Calculated properties

With BEEF-vdW, we obtain for Mg2Cd2PdPtCu6 (R3m) (remark: doubtful: it includes the strain energy of another functional's geometry) an energy of mixing from Mg4PdPtCu6 and Cd4PdPtCu6 in the R-3m structure of -12.24 meV/atom.